[r²SCAN with semicore states] a-InGaZnO (In:Ga:Zn = 2:2:1), Ga atom (bonded to 4 O at 1.81 to 1.90 Å) (the lower in coupling of 2 such), defect-free, melt-quenched sample 3 (remark: such values missed their lab check; a learned potential made the glass): gallium-71 quadrupolar coupling C_Q = 17.7 MHz
[r²SCAN+rVV10] In-doped wurtzite AlN with In on 8.33% of cation sites, film orientation (0001), +3% biaxial strain, Al₄₄In₄N₄₈ simulation cell, one quasi-random structure: V per cation = 22.36 Å3, ratio of lattice constants c/a = 1.529, ū (cell-averaged internal parameter) = 0.3899, average in-plane normal stress, (σ1 + σ2)/2, tension positive = 12.2 GPa
[DFT-r2SCAN] zincite (zinc monoxide), Li(Zn): nearest-neighbour Li–O distance, charge state 0 = 1.90 angstrom, Δr(Li) from the lattice site, q = 0 = 0.20 angstrom
[HSE06 ΔSCF on r²SCAN+rVV10 geometries] amorphous SiO₂ surface with OH at an areal density of 4.1 nm⁻², C atom (in C6H16NSi; bonded to 2 H, N and C; one of 2 alike) of the adsorbed product of the step O-H* + SiMe3(NEt2) → O-SiMe2(NEt2)* + CH4, adsorbate coverage of 0.69 per nm² (remark: not checked against measurements; one small patch, and a learned potential made the glass; the surface is metastable, as it has a lower form; the product may have lower forms): core-level C 1s binding-energy shift (relative to C bonded to 2 H, N and C in gaseous SiMe3(NEt2)) = -0.07 eV
[TASK] an O vacancy near the interface of amorphous Al2O3 on amorphous In3GaZn2O8, 0.1 Å into the amorphous In3GaZn2O8 from interface 1, at a site bonded to 1 Al + 1 Ga + 1 In (remark: one site in one model; shallow levels aren't counted; a lower structure may be missing): charge state stable throughout the band gap of amorphous In₃GaZn₂O₈ = 2 e
[CCSD(T)//ωB97X-D3(BJ)] gaseous FeOF2, name: difluorooxoiron (remark: not checked against measurements; a ground state's spin is unsure): ionization energy (adiabatic) = 11.81 eV
[PBEsol ΔSCF on r²SCAN+rVV10 geometries] amorphous Al₂O₃ surface with OH at an areal density of 7.2 nm⁻², N atom (bonded to 2 C and Mo; accepting an H bond from O; one of 2 alike) of intact adsorbed Mo(NMe2)4, adsorbate coverage of 0.90 per nm² (remark: its lab check passed, but had no case like this; one small patch, and a learned potential made the glass; the surface is metastable, as it has a lower form; at best metastable, as a reacted form is lower): N 1s binding energy (referenced to the vacuum level of the adsorbate-free surface, calibrated to one measured line) = 403.52 eV
[LDA on r²SCAN+rVV10 geometries] (314̄0) 180° domain wall in wurtzite LiI, at +3% biaxial strain transverse to the polar axis, IDB* domain wall, kink-to-kink distance 3½ cells, step carried by the kinks already present (remark: not checked against measurements): areal energy density of the domain wall = 22.5 mJ/m², energy barrier for domain-wall motion by one step, per unit area = 10.9 mJ/m²